DFT results

Q: What does r2SCAN meta-GGA give for Sc in place of Ti at the interface of Ti5Si3(10-11) on Si(001) (1.69×10¹⁴ per cm²) (remark: an idealized interface; this method failed its lab check)?
A: The n-SBH shift relative to the undoped interface is -0.04 eV.